Simulation summary

1. Zr$_{9}$O$_{2}$N$_{4}$ [P$\bar{3}$c1]: r2SCAN resistivity at 300 K 63.4 μΩ cm
2. Cs$_{6}$MgTl$_{6}$Ge$_{6}$ (01$\bar{1}$2) surface [R$\bar{3}$]: r2SCAN surface energy 0.16 J/m²
3. Li$_{2}$PdSi [R$\bar{3}$m]: r2SCAN density 4.66 g/cm³, energy above competing phases 38 meV/atom, cohesive energy 3.49 eV/atom, states at Fermi level 0.28 per eV per atom
4. U$_{2}$Mo$_{2}$C$_{3}$ [C2/m], wavelength: 633, thickness: 10: PBEsol, for the best-conducting or the mean polarisation (remark: above a zero of ε1 at 1.28 eV that is too damped to count) energy of the lowest plasmon for the best-conducting or the mean polarisation 17.41 eV